Simulation summary

compound	space group	case	method	remark	result
MgTi2C	R3m	-	GGA-PBEsol	-	incompressibility 101 GPa
SnAg5	#5	under biaxial strain of -3% in the (100) plane	r2SCAN+SOC	-	DOS within ~0.2 eV of EF 0.259 states/eV per atom
Al2Cu2ScCa	#164	-	HSE	-	DOS within ~0.2 eV of EF 0.376 states/eV per atom; isotropic shear modulus μ (Hill approximation) 42.04 GPa; Young's modulus (Voigt–Reuss–Hill average) 102.7 GPa; single-crystal elastic constant C11 157.9 GPa; single-crystal elastic constant C12 47.56 GPa; single-crystal elastic constant C13 19.39 GPa
CsNaHgSe2	I-4m2	-	HSE	-	mean atomic volume 31 Å^3/atom
Fe6WMoSi4	#139	-	PET-OMat-S (machine-learned potential)	-	mean atomic volume 11 Å^3/atom
GaKSSe	#12	-	GW (G0W0@r2SCAN)	-	theoretical minimum direct band gap 2.766 eV
Mg2STe	P3m1	at 4 GPa	WC	-	mean atomic volume 25 Å^3/atom
GaLi3I4	#139	-	r²SCAN	-	hole eff. mass (directional harmonic avg.) 0.255 m0; maximum zone-centre phonon frequency ω_max of the modelled cell 236.7 cm^-1
RhLa2	#166	under biaxial strain of -2.4% in the (0001) plane	HSE	-	softest optical mode frequency at q = 0 (negative if unstable) 65.42 cm^-1
Al3Co2Mo	#123	-	DFT-LDA	-	theoretical VBM–CBM gap 0.0 eV
PtZrHfTe6	#8	-	r2SCAN+rVV10	-	mean atomic volume 30 Å^3/atom
Lu5C	#166	-	r²SCAN	-	theoretical VBM–CBM gap 0.0 eV
Cd2Zn3O5	Cm	-1.2% uniaxial strain along [100]	r²SCAN	without LO-TO splitting	ω_max(Γ) 555 cm^-1
Mg3BN3	#123	under biaxial strain of +2% in the (001) plane	DFT-LDA	-	total energy per atom referenced to zero strain 6.676 meV/atom; mean in-plane stress σ∥ (positive = tensile) 5.486 GPa
Cr2MoRu	R-3m	on the lattice of Cr2MoFe	GGA-PBEsol	-	DOS within ~0.4 eV of EF 1.462 states/eV per atom; maximum zone-centre phonon frequency ω_max of the modelled cell 268.2 cm^-1
Au5Mn	#189	+4.5% shear, axes [0001] and [1-100]	r²SCAN	-	softest optical mode frequency at q = 0 (negative if unstable) 44.94 cm^-1
Ag3Cd2Sr	#191	-	TM	doubtful: it includes the strain energy of another functional's geometry	enthalpy of formation -0.2 eV atom⁻¹
AlB2P2As	#119	-	WC	doubtful	electron band mass 0.38 m0
MoB	I41/amd	+1.6% biaxial strain in the (100) plane, other dimensions held	r²SCAN	-	DOS within ~0.2 eV of EF 0.336 states/eV per atom; total energy per atom referenced to zero strain 12.23 meV/atom; mean in-plane stress σ∥ (positive = tensile) 11.45 GPa
CaSrNI	#186	-	r2SCANh	-	theoretical VBM–CBM gap 3.2 eV
SnZrBa2O6	#225	under 3 GPa pressure	GGA-PBEsol	-	static k value 26
Ti3Ta2C2N3	#187	-	GGA-PBEsol	-	single-crystal elastic constant C13 100.5 GPa; single-crystal elastic constant C33 757.6 GPa; single-crystal elastic constant C44 59.79 GPa; largest atomic spin magnetic moment 0.124 Bohr magnetons; Poisson's ratio (Hill) 0.301; isotropic aggregate VP 7.037 km s⁻¹
Pb3SSe2	#164	-	DFT-LDA	-	isotropic shear modulus μ (Hill approximation) 33.27 GPa; Young's modulus (Voigt–Reuss–Hill average) 84.25 GPa; single-crystal elastic constant C11 102.8 GPa; single-crystal elastic constant C12 30.55 GPa; single-crystal elastic constant C13 47.31 GPa; single-crystal elastic constant C33 84.86 GPa
Ba4N2HBr	#166	-	r2SCAN+D3(BJ)-ATM	without LO-TO splitting	ω_max(Γ) 744 cm^-1
AuCuBa4O4Cl2	#12	-	PBEsol+D3(BJ)	doubtful: it includes the strain energy of another functional's geometry	enthalpy of formation -2.1 eV atom⁻¹
Ta2TiSb	#40	-	r²SCAN	-	mass per unit volume 12.22 g cm⁻³; average nearest-neighbor distance 2.686 Å; unit-cell parameter a 5.284 Å; b lattice parameter 7.377 Å; c-axis length 7.410 Å; average nearest-neighbor distance at the 14-coordinate Ta site 3.047 Å
BaMnGa2Ge	P4/mmm	+2.4% biaxial strain in the (100) plane, other dimensions held	HSE	-	softest optical mode frequency at q = 0 (negative if unstable) 101.0 cm^-1
LaTeF	P63/mmc	-	vdW-DF3-opt1	-	theoretical VBM–CBM gap 0.9 eV
Ga2In2N3Sb	#160	-	r²SCAN	-	mean atomic volume 17 Å^3/atom
Zn5CdS4Te2	#8	-	HSE	-	theoretical minimum direct band gap 1.764 eV
Al6TaCu	#123	-	EAM (force field)	-	incompressibility 87 GPa
In4AlN4Sb	R3m	-	PET-OMat-S (machine-learned potential)	-	mean atomic volume 18 Å^3/atom